DFT results

r2SCAN+rVV10 shifted to the HSE06 gap gives C21H13NOS2 in P-1 a long-wavelength index of refraction of 2.04, an electronic part of the relative permittivity (εel) of 4.14, a n(589 nm) of 2.32, a double refraction at long wavelengths of 0.630, a Δn at 589 nm of 0.981 and a direct absorption edge (α = 1 μm⁻¹) of 2.36 eV. HSE06 predicts that Br7 Os1 Tl3 in P1 has a calculated direct band gap of 1.36 eV. r2SCAN+rVV10 gives C14H16N2O6S2 in P21/c an electron effective mass for density of states calculations of 11 mₑ, a CB effective density of states at 300 K of 9.4e+20 cm⁻³, an energy difference between the first and second conduction bands of 0.00 eV, a hole eff. mass of 13 mₑ, a hole density-of-states effective mass of 8.2 mₑ and a Nv at 300 K of 5.9e+20 cm⁻³. r2SCAN gives Ag5 Au4 Pd2 in P2/m a R(450 nm) of 57 %, a R(550 nm) of 63 %, a R(633 nm) of 65 % and a R(650 nm) of 65 %.